DFT results

Compound	Case	Theory	Remark	Shortest nonbonded B···N distance between adsorbate B and surface N [Å]	Largest change in B–F bond distance upon adsorption [Å]
BF3 adsorbed on bare β-Si3N4(0001)	coverage 0.67 per nm², intact	r²SCAN+rVV10	the surface is metastable, as it has a lower form; at best metastable, as a reacted form is lower in r2SCAN+rVV10	3.30	0.004